According to PBEsol, Cd2 Mg1 O4 Zn1 [Cmmm] has a density of 6.685 g/cm^3, a nearest-neighbor distance averaged over all atoms of 2.104 Å, a lattice parameter along the a axis of 6.586 Å, a b lattice parameter of 8.918 Å, a c-axis lattice parameter of 3.202 Å and a mean separation ⟨d⟩ between cadmium and its 6 closest neighbors of 2.287 Å. At the r2SCAN level, B3 N6 Na1 Pb1 Sr3 [R-3m] shows a density of 4.712 g/cm^3, a nearest-neighbor distance averaged over all atoms of 1.810 Å, a lattice parameter along the a axis of 10.64 Å, a c-axis lattice parameter of 6.574 Å, a mean separation ⟨d⟩ between strontium and its 6 closest neighbors of 2.708 Å and a mean separation ⟨d⟩ between lead and its 6 closest neighbors of 2.771 Å. According to PBEsol, Y4GaAu3 [Cm] has a density of 9.172 g/cm^3, a nearest-neighbor distance averaged over all atoms of 2.915 Å, a lattice parameter along the a axis of 7.442 Å, a b lattice parameter of 9.080 Å, a c-axis lattice parameter of 5.883 Å and a β (conventional cell) of 112.2 degrees. At the r2SCAN level, Hf4ZrTiN4O6 [Cm] shows a density of 7.709 g/cm^3, a nearest-neighbor distance averaged over all atoms of 2.052 Å, a lattice parameter along the a axis of 10.38 Å, a b lattice parameter of 3.985 Å, a c-axis lattice parameter of 10.47 Å and a β (conventional cell) of 90.58 degrees. According to PBEsol, Co6 Cu2 Ir1 Ru6 [Cm] (remark: not the ground state) has a density of 11.74 g/cm^3, a nearest-neighbor distance averaged over all atoms of 2.519 Å, a lattice parameter along the a axis of 4.483 Å, a b lattice parameter of 7.765 Å, a c-axis lattice parameter of 10.50 Å and a β (conventional cell) of 98.16 degrees. According to r2SCAN, Al2 Cu3 In1 Y3 [Amm2] has a density of 5.879 g/cm^3, a nearest-neighbor distance averaged over all atoms of 2.728 Å, a lattice parameter along the a axis of 3.891 Å, a b lattice parameter of 12.44 Å, a c-axis lattice parameter of 7.305 Å and a mean separation ⟨d⟩ between indium and its 12 closest neighbors of 3.058 Å. According to r2SCAN, Co2 Ni6 Sc1 Ti3 [Cm] (remark: doubtful: a missing or small moment may come from starting with too little spin, or none) has a density of 7.326 g/cm^3, a nearest-neighbor distance averaged over all atoms of 2.432 Å, a lattice parameter along the a axis of 8.245 Å, a b lattice parameter of 4.699 Å, a c-axis lattice parameter of 8.147 Å and a mean separation ⟨d⟩ between cobalt and its 6 closest neighbors of 2.380 Å. According to r2SCAN, LaAg4 [Cmcm] has a density of 8.316 g/cm^3, a nearest-neighbor distance averaged over all atoms of 2.800 Å, a lattice parameter along the a axis of 6.968 Å, a b lattice parameter of 10.90 Å, a c-axis lattice parameter of 5.999 Å and a mean separation ⟨d⟩ between silver and its 5 closest neighbors of 2.746 Å. According to r2SCAN, Ni2 Pd1 Si4 [Cm] has a density of 5.816 g/cm^3, a nearest-neighbor distance averaged over all atoms of 2.320 Å, a lattice parameter along the a axis of 11.22 Å, a b lattice parameter of 3.546 Å, a c-axis lattice parameter of 4.877 Å and a β (conventional cell) of 98.35 degrees. At the HSE06 level, As1 Bi3 Mg4 Rb4 [I4mm] shows a density of 4.587 g/cm^3, a nearest-neighbor distance averaged over all atoms of 3.129 Å, a lattice parameter along the a axis of 6.910 Å, a c-axis lattice parameter of 17.30 Å, a mean separation ⟨d⟩ between arsenic and its 4 closest neighbors of 2.749 Å and a mean separation ⟨d⟩ between bismuth and its 4 closest neighbors of 2.995 Å. At the r2SCAN level, Pb1 S4 Zn3 [Pm-3m] shows a density of 5.818 g/cm^3, a nearest-neighbor distance averaged over all atoms of 2.667 Å, a lattice parameter along the a axis of 5.333 Å, a mean separation ⟨d⟩ between lead and its 6 closest neighbors of 2.667 Å and a mean separation ⟨d⟩ between zinc and its 6 closest neighbors of 2.667 Å. According to PBEsol, Co4 Hf4 In3 Ir4 Zn1 [P-43m] has a density of 14.31 g/cm^3, a nearest-neighbor distance averaged over all atoms of 2.689 Å, a lattice parameter along the a axis of 6.274 Å, a mean separation ⟨d⟩ between indium and its 8 closest neighbors of 2.735 Å and a mean separation ⟨d⟩ between zinc and its 8 closest neighbors of 2.665 Å. At the r2SCAN level, Cd3 Pb1 S2 Se2 [Cm] shows a density of 5.675 g/cm^3, a nearest-neighbor distance averaged over all atoms of 2.595 Å, a lattice parameter along the a axis of 15.37 Å, a b lattice parameter of 4.327 Å, a c-axis lattice parameter of 7.129 Å and a β (conventional cell) of 108.9 degrees. According to r2SCAN, Al3 Co2 Ir1 Rh3 Ti3 [Imm2] has a density of 8.671 g/cm^3, a nearest-neighbor distance averaged over all atoms of 2.562 Å, a lattice parameter along the a axis of 4.084 Å, a b lattice parameter of 12.25 Å, a c-axis lattice parameter of 6.457 Å and a mean separation ⟨d⟩ between iridium and its 12 closest neighbors of 2.725 Å. According to PBEsol, Ni6Co8AlRu [I4/mmm] has a density of 9.252 g/cm^3, a nearest-neighbor distance averaged over all atoms of 2.445 Å, a lattice parameter along the a axis of 4.918 Å, a c-axis lattice parameter of 14.13 Å, a mean separation ⟨d⟩ between aluminum and its 12 closest neighbors of 2.493 Å and a mean separation ⟨d⟩ between ruthenium and its 12 closest neighbors of 2.487 Å. At the r2SCAN level, O8 Pd2 Pt1 Zn2 [C2/m] shows a density of 7.454 g/cm^3, a nearest-neighbor distance averaged over all atoms of 1.989 Å, a lattice parameter along the a axis of 9.718 Å, a b lattice parameter of 5.926 Å, a c-axis lattice parameter of 5.268 Å and a β (conventional cell) of 101.7 degrees. According to r2SCAN, Hf5 Ru1 S1 Zr1 [P1] has a density of 11.39 g/cm^3, a nearest-neighbor distance averaged over all atoms of 2.479 Å, a lattice parameter along the a axis of 5.182 Å, a b lattice parameter of 5.862 Å, a c-axis lattice parameter of 5.889 Å and a mean nearest-neighbour (NN) separation for zirconium of 2.415 Å. At the r2SCAN level, Al3 Ga1 S4 Se2 [Cm] shows a density of 2.953 g/cm^3, a nearest-neighbor distance averaged over all atoms of 2.289 Å, a lattice parameter along the a axis of 12.48 Å, a b lattice parameter of 6.856 Å, a c-axis lattice parameter of 6.873 Å and a β (conventional cell) of 123.3 degrees. At the HSE06 level, As4 Cd6 K3 P2 Rb3 [C2/m] shows a density of 4.223 g/cm^3, a nearest-neighbor distance averaged over all atoms of 2.940 Å, a lattice parameter along the a axis of 7.805 Å, a b lattice parameter of 13.52 Å, a c-axis lattice parameter of 10.51 Å and a β (conventional cell) of 90.00 degrees. According to r2SCAN, Al2 Lu2 N1 Sc4 [I4/mmm] has a density of 5.436 g/cm^3, a nearest-neighbor distance averaged over all atoms of 2.421 Å, a lattice parameter along the a axis of 6.329 Å, a c-axis lattice parameter of 9.115 Å, a mean nearest-neighbour (NN) separation for scandium of 2.179 Å and a mean nearest-neighbour (NN) separation for lutetium of 2.283 Å. At the r2SCAN level, La2Pt8Cu2AlGa3 [Pm] shows a density of 13.11 g/cm^3, a nearest-neighbor distance averaged over all atoms of 2.624 Å, a lattice parameter along the a axis of 7.338 Å, a b lattice parameter of 4.257 Å, a c-axis lattice parameter of 9.244 Å and a β (conventional cell) of 105.1 degrees. According to HSE06, Ag2 As2 Au1 K3 [C2/m] has a density of 4.970 g/cm^3, a nearest-neighbor distance averaged over all atoms of 2.889 Å, a lattice parameter along the a axis of 10.70 Å, a b lattice parameter of 6.015 Å, a c-axis lattice parameter of 8.030 Å and a β (conventional cell) of 118.5 degrees. According to HSE06, Ca4 Ge3 Mg4 Si1 [I4mm] has a density of 2.941 g/cm^3, a nearest-neighbor distance averaged over all atoms of 2.883 Å, a lattice parameter along the a axis of 6.225 Å, a c-axis lattice parameter of 14.68 Å, a mean separation ⟨d⟩ between germanium and its 9 closest neighbors of 3.015 Å and a mean separation ⟨d⟩ between silicon and its 9 closest neighbors of 3.008 Å. According to PBEsol, In3Bi3TeSe5 [Cm] has a density of 7.111 g/cm^3, a nearest-neighbor distance averaged over all atoms of 2.989 Å, a lattice parameter along the a axis of 7.248 Å, a b lattice parameter of 12.54 Å, a c-axis lattice parameter of 8.051 Å and a β (conventional cell) of 107.6 degrees.